Calculated properties

Ba₈LaYO₁₀ [P4, #75]
functional: WC
remark: doubtful: it includes the strain energy of another functional's geometry
E_form: -2.83 eV per atom

Sc4PdZnAl2 [R-3m], neutral Zn-on-Sc antisite (next to 4 Al, 3 Pd and 1 Zn), 32-atom cell, from the pure elements
functional: r2SCAN
ΔEf: 0.82 eV

Ga₅AlN₂As₄ [Cm, #8], point defect S_{N} (site 1 of 2), 1/6 substitution
functional: r²SCAN+D4
substitution energy: -0.94 eV

Mg₂CdHgSe₄ [P3m1, #156]
functional: PBEsol
orientationally averaged effective hole mass (harmonic average): 0.185 mₑ
G_VRH: 14.29 GPa
Young's modulus (Voigt–Reuss–Hill average): 39.08 GPa
elastic stiffness c11: 70.34 GPa
elastic stiffness c12: 42.88 GPa

Mg3Y3Zn2Al [P-62m], (10-10) surface, 13.1 Å film
functional: r2SCAN
vacuum work function: 3.16 eV

Ti₃CrRu₄ [P4/mmm, #123]
functional: r2SCAN
net magnetization: 0.28 Bohr magnetons per atom

TiCo₃ [I4/mmm, #139], (100) surface plane, 7.1 Å thick layer
functional: WC
remark: doubtful
electronic DOS in a window of about ±0.2 eV centered on the Fermi energy: 1.352 states/eV per atom
spin polarization near EF: -58.55 %
largest local magnetic moment (spin contribution): 1.615 μB

HfNiGe₂ [P4/nmm, #129], (100) surface plane, 9.5 Å thick layer
functional: HSE06
vacuum work function: 4.34 eV

VSnGe [P3₂12, #153]
functional: r2SCAN
net magnetization: 0.32 Bohr magnetons per atom

copper(II) molybdate-III, point defect Re_{Cu}, 1/4 substitution
functional: r²SCAN+rVV10
remark: not the ground state; doubtful: it includes the strain energy of another functional's geometry
substitution energy: -1.17 eV

Ag₂ClBr [I4̄2d, #122], (110) surface plane, 10.6 Å thick layer
functional: MS2
remark: doubtful: it includes the strain energy of another functional's geometry
γ_surf: 0.04 J/m²

V₅Al₄ [I4/mmm, #139]
functional: PBEsol
electronic DOS in a window of about ±0.2 eV centered on the Fermi energy: 0.580 states/eV per atom
G_VRH: 80.76 GPa
Young's modulus (Voigt–Reuss–Hill average): 205.3 GPa
elastic stiffness c11: 226.7 GPa
elastic stiffness c12: 101.9 GPa
elastic stiffness c13: 123.7 GPa